First-principles data

Compound & Case & Theory & Result \\
\hline
SiGe model cluster Si(GeH3)(OH)2-GeH3 at the first transition state of its silicon–germanium bond cleavage by HF in aqueous medium & 4 further explicit waters, etchant at 1 mol/L, associative path; at this point: Si-F forms and 3 H transfers & B3LYP-D4/C-PCM & Si–Ge distance to the leaving group 2.400 Å; modulus of the imaginary frequency ωi 245 1/cm; forming Si–F bond distance 1.973 Å; angle between the incoming and leaving groups at the reaction center 83 deg \\
TS1 (aqueous Si–Ge cleavage by OH⁻, SiH2(GeH3)-GeH3 cluster model of SiGe) & 1 further explicit water, etchant at 1 mol/L, associative path; at this point: Si-O forms & B3LYP-D4/C-PCM & Si–Ge distance to the leaving group 2.380 Å; modulus of the imaginary frequency ωi 97 1/cm; forming Si–O bond distance 2.542 Å; angle between the incoming and leaving groups at the reaction center 79 deg \\